Calculated properties

OH-terminated amorphous SiO$_2$ (4.1 OH/nm²), reaction O-Si(SiCl3)Cl2* + H2O → O-Si(SiCl3)Cl(OH)* + HCl (co-reactant's ligand exchange; following O-H* + Si2Cl6 → O-Si(SiCl3)Cl2* + HCl; the grafted Si is bonded to one O of the surface; SiCl3 = trichlorosilyl), 1.45 nm² simulation cell; transition-state theory on r²SCAN+rVV10 (remark: this method missed its lab check on barriers; a higher saddle may lie on the way; one patch of a glass that a learned potential made); log10(rate/s⁻¹) per free site from the gas at 1 Torr, 100 °C 0.5; log10(rate/s⁻¹) per free site from the gas at 1 Torr, 200 °C 0.6; log10(rate/s⁻¹) per free site from the gas at 1 Torr, 300 °C 0.6; log10(rate/s⁻¹) per free site from the gas at 1 Torr, 400 °C 0.7; log10 of the rate constant in s⁻¹ from the adsorbed state at 100 °C 4.5; log10 of the rate constant in s⁻¹ from the adsorbed state at 200 °C 5.9
Si(100) 2×1 with both atoms of every dimer bearing one F, etch step F2(g) → F (on a further Si) + F (on a further Si and a further Si), with the surface's Si-Si parted (the first reaction of F2 near the Si-Si back bond of (*Si)SiF3; once the site has reacted with 2 F2), in-plane supercell area: 1.18 nm2; transition-state theory on r²SCAN+rVV10 (remark: this method missed its lab check on barriers; a lower path may exist; another bond may react more easily; the saddle may be that of another motion); log10(rate/s⁻¹) per free site, from the gas at 1 Torr and 25 °C 3.6; log10(rate/s⁻¹) per free site, from the gas at 1 Torr and 250 °C 3.4; log10(rate/s⁻¹) per free site, from the gas at 1 Torr and 600 °C 3.4; log10 of the rate constant (s⁻¹) from the adsorbed state at 25 °C 10.6
clean Si(001)-2×1, reaction SiH3CH3(g) → SiH2CH3* + H* (dissociative adsorption) at neighbouring atoms of two dimers in one row (bare Ge and bare Ge), 2.36 nm² cell; transition-state theory on r²SCAN+rVV10 (remark: this method missed its lab check on barriers; a state with two lone dangling bonds may have a lower, spin-polarized form); log10(rate/s⁻¹) per free site from the gas at 1 Torr, 400 °C 1.0; log10(rate/s⁻¹) per free site from the gas at 1 Torr, 600 °C 1.3; log10(rate/s⁻¹) per free site from the gas at 1 Torr, 800 °C 1.5; log10(rate/s⁻¹) per free site from the gas at 1 Torr, 1000 °C 1.7; log10 of the rate constant in s⁻¹ from the adsorbed state at 400 °C 8.0; log10 of the rate constant in s⁻¹ from the adsorbed state at 600 °C 8.9